According to RPBE, interstitial O at the (112)[1-10] symmetric tilt grain boundary in θ-CuAl2 (one solute atom per 0.83 nm²) (remark: not checked against measurements) has a segregation energy from an interstitial site in bulk CuAl2 (negative if bound) (most stable site) of -0.23 eV.

At the rev-vdW-DF2 level, interstitial N at the coincidence interface of Al-terminated θ-CuAl2(001) with two sheets of graphene (one solute in every 1.08 nm², 3:20 surface cells coincident, 15° twist, graphene lattice strained by 3.5% and -0.4%) (remark: not checked against measurements; an idealized interface, with no sites tried inside the graphene) shows a segregation energy from an interstitial site in bulk CuAl2 (negative if bound) (most stable site) of 0.20 eV.

At the DFT-PBEsol level, interstitial B at the coincidence interface of Al-terminated θ-CuAl2(001) with TiN(001) (one impurity atom per 0.72 nm², near-coincidence match of 1:4 surface cells, in-plane rotation 0°, misfit accommodated by straining TiN 0.3% and 0.3%) (remark: not checked against measurements; an idealized interface, with no sites tried inside the TiN) shows a segregation energy from an interstitial site in bulk CuAl2 (negative if bound) (most stable site) of -0.35 eV.

According to DFT-r2SCAN, interstitial C at the metastable form of the coincidence interface of Al-terminated θ-CuAl2(001) with N-terminated WC-type TaN(0001) (preferred interstitial site, one solute in every 1.08 nm², 3:15 surface cells coincident, 15° twist, TaN lattice strained by 0.1% and -3.7%) (remark: not checked against measurements; an idealized interface, with no sites tried inside the TaN; the clean interface may be only metastable; a lower structure may exist) has a segregation energy from an interstitial site in bulk CuAl2 (negative if bound) of -0.43 eV.

According to DFT-r2SCAN, interstitial H at the coincidence interface of Al-terminated θ-CuAl2(001) with O-terminated α-quartz SiO2(0001) (most stable interstitial site, one solute atom per 1.08 nm², matched at 3:5 surface cells, rotated by 15°, SiO2 strained by 3.5% and -0.4%) (remark: not checked against measurements; an idealized interface, with no sites tried inside the SiO2; the partner has distorted) has a segregation energy from an interstitial site in bulk CuAl2 (negative if bound) of -0.73 eV.